* ferroelectric orthorhombic hafnium oxide, Al–N defect pair (Al_Hf–N_O), charge state +1, total spin 1/2, O site with CN = 3 (avg. O–Hf 2.10 Å), point group ≈ C1: hybrid DFT (HSE06) (remark: the electron may be partly the host's own) total aluminum spin population 0.00 electrons, total hafnium spin population 0.01 electrons, total nitrogen spin population 0.81 electrons, total oxygen spin population 0.18 electrons
* reaction HfCpCl* → HfCl* + (Cp)* on Hf/N-terminated HfN(100): RPBE//rev-vdW-DF2 (remark: only an estimate, as no saddle converged) activation energy from the adsorbed reactant 1.85 eV
* a-Ga-Zn-O (cation ratio Ga:Zn = 1:2), O atom (bonded to 3 Zn; 2.52 Å from the defect) at interstitial H (charge -1; as H on metal; nearest metals Ga at 1.6 Å, Zn at 1.7 Å, Zn at 2.8 Å, Ga at 3.1 Å and Zn at 3.4 Å): HSE06 on r2SCAN geometries (remark: such values missed their lab check; a learned potential made the glass; usually not the lowest form at this charge; includes a lasting rearrangement of the glass) nuclear quadrupole coupling constant C_Q of ¹⁷O 5.50 MHz
* dissociation of RuCl₂(CO)₃* into RuCl₂(CO)₂* and CO* on the Al-terminated RuAl(100) slab precovered by CH₃ at 5.6 per nm², supercell area of 1.07 nm²: harmonic transition-state theory on rev-vdW-DF2 (remark: this method missed its lab check on clean surfaces' barriers; the layer rearranges into a higher form than its reference, and a lower one may exist; any barrier to entering the layer is left out; may be too fast, as any rise to the separated fragments isn't counted) log10 of the reactive sticking coefficient at 300 °C, neglecting site blocking by the layer 0.0
* oxygen vacancy close to the interface between amorphous SiO₂ and (010) β-Ga₂O₃, 3.1 Å deep in the a-SiO₂ layer measured from interface 1, bonded to 2 Si: hybrid DFT (HSE06) (remark: one site in one model; shallow levels aren't counted; a nearby site is lower; a lower state of another sort isn't counted) stable charge state at EF = VBM of β-Ga₂O₃ 2 e, lowest-formation-energy charge state, EF at CBM of β-Ga₂O₃ 0.00 e
* aluminum nitride, B–Si defect pair (B_Al–Si_Al), q = -1, point group C1: HSE06 at r2SCAN's lattice shortest Si–N bond length at the defect 1.685 angstrom, interatomic distance d_B–N from the defect B, averaged over 3 adjacent N atoms 1.662 angstrom
* cubic indium oxide, H–O defect pair (Hᵢ–Oᵢ), net magnetization 1 μB (q = +2), 0 μB (q = +1), metastable geometry for q = +1: hybrid DFT (HSE06) (remark: the pair isn't bound at some charges; from an extrapolated curve; such barriers missed their lab check, and real ones can be far lower) Marcus electron-capture barrier, q = +2 0.06 eV
* a parallel bilayer of GaSe in AbbA BccB stacking, under a vertical pressure of 2 GPa, sites lettered from the bottom, anions in capitals: rev-vdW-DF2 with spin-orbit coupling (remark: not checked against measurements) valence-band maximum (VBM) energy referenced to the upper vacuum level, at a fraction 0.14 of the path from Γ to K -5.526 eV, layer-projected weight of the valence band maximum (VBM) on layer 1 from the bottom 49 %, layer-projected weight of the valence band maximum (VBM) on layer 2 from the bottom 51 %, conduction band minimum at Γ relative to the top vacuum level -4.313 eV, fraction of the CBM state localized on layer 1 from the bottom 50 %, fraction of the CBM state localized on layer 2 from the bottom 50 %